r2SCAN run on BaSr3Ir2O9 (space group P-3m1) finished: formation enthalpy = -2.05 eV per atom
r2SCAN run on ordered Mg0.2Zn0.8Rh(110) surface (space group P4/mmm), slab thickness = 6.4 Å finished: DOS within ~0.2 eV of EF = 0.824 states/eV per atom
PET-OMat-S (machine-learned potential) run on ScTlGeCl6 (space group P312) finished: lowest ω_opt(Γ) (< 0 if imaginary) = 24.85 1/cm
HSE06 run on Hf3N4 (space group C2/m), (001) surface, 5.4 Å film finished: ionization energy = 5.52 eV